crystal	symmetry	system	functional	result
nickel iron oxide (Ni$_{5}$FeO$_{6}$)	C2/m	-	r2SCAN+U	OER overpotential 0.92 V; ΔG_O* − ΔG_OH* 2.15 eV; OH adsorption free energy 0.39 eV
cobalt vanadium oxide (CoVO$_{3}$)	P-1	-	r2SCAN+U	OER overpotential 0.68 V; ΔG_O* − ΔG_OH* 1.91 eV; OH adsorption free energy 0.41 eV
MnVO$_{3}$-I	-	-	DFT-r2SCAN	OER overpotential 0.59 V; ΔG_O* − ΔG_OH* 1.52 eV; OH adsorption free energy 0.12 eV
Mn3O4	I41/amd	-	r2SCAN+U	OER overpotential 0.68 V; ΔG_O* − ΔG_OH* 1.91 eV; OH adsorption free energy 1.30 eV; absolute deviation of ΔG_O − ΔG_OH from 1.6 eV 0.31 eV
uranium vanadium oxide (UVO$_{5}$)	Pbcm	-	r2SCAN+U	OER overpotential 1.44 V; ΔG_O* − ΔG_OH* 0.84 eV; OH adsorption free energy -0.09 eV; absolute deviation of ΔG_O − ΔG_OH from 1.6 eV 0.76 eV
VP$_{2}$O$_{7}$	P-1	face: (0 1 0)	r2SCAN+U	OER overpotential 0.98 V; ΔG_O* − ΔG_OH* 1.03 eV; OH adsorption free energy 0.91 eV
FeGaCrO4	P4122	-	r2SCAN+U	OER overpotential 0.95 V; ΔG_O* − ΔG_OH* 0.78 eV; OH adsorption free energy 0.34 eV; absolute deviation of ΔG_O − ΔG_OH from 1.6 eV 0.82 eV
ilmenite-type MnGeO3	R-3	-	r2SCAN+U	OER overpotential 0.57 V; ΔG_O* − ΔG_OH* 1.80 eV; OH adsorption free energy 0.85 eV; absolute deviation of ΔG_O − ΔG_OH from 1.6 eV 0.20 eV
CrMoO4	I41md	u: Cr 3	r2SCAN+U with 3 eV on Cr	OER overpotential 0.84 V; ΔG_O* − ΔG_OH* 2.07 eV; OH adsorption free energy 0.74 eV
cobalt vanadium oxide (Co$_{2}$V$_{2}$O$_{7}$)	P2$_{1}$/c	-	DFT-r2SCAN	OER overpotential 0.34 V; ΔG_O* − ΔG_OH* 1.57 eV; OH adsorption free energy 1.47 eV; absolute deviation of ΔG_O − ΔG_OH from 1.6 eV 0.03 eV
Sr2ScRuO6	P21/c	-	DFT-r2SCAN	OER overpotential 0.86 V; ΔG_O* − ΔG_OH* 1.56 eV; OH adsorption free energy 0.17 eV; absolute deviation of ΔG_O − ΔG_OH from 1.6 eV 0.04 eV
lithium nickel manganese oxide (LiNi$_{2}$MnO$_{4}$)	Cmmm	-	r2SCAN+U	OER overpotential 0.79 V; ΔG_O* − ΔG_OH* 2.02 eV; OH adsorption free energy 0.96 eV